Mn5Si3-type Zr5Si3 [#193], silicon-site tin (SnSi), substituted fraction x = 1/12 by OFR2 → density of states within about 0.4 eV of the Fermi energy 0.537 states/eV per atom
MgHgZnS3 (010) surface [#44], film thickness 6.0 Å by HSEsol → computed band gap 2.56 eV
Pb5S4Se [I4/m], (001) surface, 11.9 Å film by r2SCAN → surface energy γ 0.18 J/m^2
SnGe4S2Se3 [#160], neutral germanium monovacancy (VGe) (site 1 of 4), supercell size: 40 atoms, reference: pure elements by LDA → ΔE_f 0.41 eV
Ti12AgZn3 [#123], zinc-site copper (CuZn) (site 2 of 2), substituted fraction x = 1/6 by r2SCAN → unit-cell parameter a 4.011 angstrom, c lattice constant 16.10 angstrom, mean distance between the dopant and its 12 nearest neighbours 2.817 angstrom, change in cell volume per atom -0.384 %
TaWGeSi3 [P4mm], Zr substituting for W, 1 in 4 by WC (remark: doubtful: it includes the strain energy of another functional's geometry) → substitution energy E_sub -0.49 eV
Co2GaAl, (110) film, about 8 Å thick, with hafnium in place of the outermost aluminum by optB86b-vdW → computed band gap 0.00 eV
Sc6As5Te [#12], scandium-site yttrium (YSc) (site 2 of 2), substituted fraction x = 1/18 by r2SCAN → density of states within about 0.4 eV of the Fermi energy 0.222 states/eV per atom
Rb2NaP (10-10) surface [#194], film thickness 18.2 Å by vdW-DF2 → computed band gap 0.00 eV
Ni4Si (110) surface [#87], film thickness 15.3 Å by r2SCAN+rVV10 → computed band gap 0.00 eV
Li3NbO4 [#31], neutral lithium-on-niobium antisite (LiNb), supercell size: 32 atoms, reference: pure elements by r2SCAN → ΔE_f 12.98 eV
Au8ZnAl2 (001) surface [#2], film thickness 13.2 Å by PBEsol → mean NN distance 2.588 angstrom, film thickness t from the outermost nuclear positions 11.18 angstrom, shortest interatomic contact 2.514 angstrom
Sr2AlNbO6 [#225], aluminum-site nickel (NiAl), substituted fraction x = 1/4 by HSE06 → computed occupied-unoccupied gap 0.000 eV, total magnetic moment per cell 1 Bohr magnetons, largest on-site spin moment 1.198 Bohr magnetons
Ge3Si [I-42d], (110) surface, 11.9 Å film, hydrogen-capped by PBEsol → computed band gap 0.89 eV
Sc6IrO12 [#148], neutral scandium monovacancy (VSc), 38-atom supercell by r2SCAN → total magnetic moment per cell 3 Bohr magnetons, largest on-site spin moment 0.821 Bohr magnetons
LiRhZn [#6] by PBEsol → computed band gap 0.00 eV
Sr4Ti3O10 [#139], strontium-site yttrium (YSr) (9-fold site), 25% Y doping by TASK (remark: doubtful) → total magnetic moment per cell 0.360 Bohr magnetons, largest on-site spin moment 0.178 Bohr magnetons
V2Ni13 (100) surface [#2], film thickness 8.5 Å by MEAM (force field) → surface energy γ 2.19 J/m^2
LaYCo4 [#47], cobalt-site rhodium (RhCo) (site 2 of 2), substituted fraction x = 1/16 by PBEsol → density of states within about 0.4 eV of the Fermi energy 0.992 states/eV per atom, spin polarization ratio near the Fermi energy -49.29 %, total magnetic moment per cell 10.45 Bohr magnetons, largest on-site spin moment 0.879 Bohr magnetons
Sc4Cu2ZnAl [R-3m] by r2SCAN → unit-cell parameter a 4.674 angstrom, c lattice constant 22.90 angstrom
Mn2Ir, (010) film, about 7 Å thick, with platinum in place of the outermost iridium by PBEsol (remark: doubtful) → density of states within about 0.2 eV of the Fermi energy 1.084 states/eV per atom, spin polarization ratio near the Fermi energy -14.35 %, largest on-site spin moment 3.658 Bohr magnetons
Mg2FeO4 [#141], neutral iron monovacancy (VFe), 28-atom supercell by PBEsol+DMFT → maximum dynamically screened moment of a d shell in the paramagnetic state 4.495 Bohr magnetons, largest equal-time local magnetic moment of any d shell 4.536 Bohr magnetons
CsVP2S7 [#5], phosphorus-site germanium (Ge_P), substituted fraction x = 1/6 by HSE06 → substitution energy E_sub 0.68 eV
Rb2PdHg2Cl8 [#12], neutral palladium-on-mercury antisite (PdHg), supercell size: 26 atoms, reference: pure elements by MACE-MPA-0+D3(BJ) (machine-learned potential) → ΔE_f 0.96 eV
Cs5CuSb2 (11-20) surface [#166], film thickness 9.5 Å by r2SCAN → E_vac − E_VBM 2.08 eV
Hf2TiInC [#123] by PBEsol → density of states within about 0.4 eV of the Fermi energy 0.644 states/eV per atom
Au2AgIn (100) surface [#119], film thickness 4.1 Å by r2SCAN+SOC (remark: doubtful) → work function φ 4.22 eV
Zr3TiMo2N6 [#12] by r2SCAN → mean atomic volume 11.3 Å³ per atom
TaN [P-62m], Cu substituting for Ta (3-fold site), 1 in 18 by PBEsol → density of states within about 0.4 eV of the Fermi energy 0.200 states/eV per atom
K3CrH6 (110) surface [#225], film thickness 8.9 Å by BLYP → E_vac − E_VBM 3.15 eV
Ti3Se5 [#2], selenium-site phosphorus (PSe) (site 3 of 5), substituted fraction x = 1/20 by PBEsol → substitution energy E_sub 0.89 eV
LaSAt [#166], sulfur-site chlorine (ClS), substituted fraction x = 1/8 by rVV10 → substitution energy E_sub 0.56 eV